compound	symmetry	functional	distance between nearest lithium atoms [angstrom]	shortest Li–Sb distance [angstrom]
hexagonal trilithium antimonide	P6₃/mmc, #194	r²SCAN	2.70	2.70